Computed values

formula  space group  theory  remark  energy of formation [eV per atom]
Hg5S2Se2Te  C2/m, monoclinic  PET-MAD-S 1.6 (machine-learned potential)  -  -0.10
TaSnTeS2Se  Cm, monoclinic  HSE06  doubtful: it includes the strain energy of another functional's geometry  -0.57